Simulation summary

| Compound | Symmetry | System | Method | Calculated VBM–CBM gap [eV] |
|---|---|---|---|---|
| NbMoS2Se2 | Amm2, No. 38 | - | HSE06+D3(BJ) | 0.00 |
| Rh4YCa | F-43m, No. 216 | - | LDA | 0.00 |
| CdRbP | P4/nmm, No. 129 | - | optPBE-vdW | 0.48 |
| NbSi5C6 | P3m1, No. 156 | - | MS-B86bl | 0.00 |
| CaBa3Te4 | Cmmm, No. 65 | - | AM05 | 1.57 |
| Hg2CuBS4 | I-4, No. 82 | +1.5% uniaxial strain along [100] | GGA-PBEsol | 0.20 |
| Ga3Sc4N7 | R3m, No. 160 | - | HSE | 1.70 |
| MgOF | C2/m, No. 12 | - | PBE0-1/3 | 7.71 |